Simulation summary

According to DFT-r2SCAN, intermetallic HfNbFe2 [Fm-3m, no. 225] has a magnitude of the Fe spin magnetic moment with spin-orbit coupling of 1.59 μB.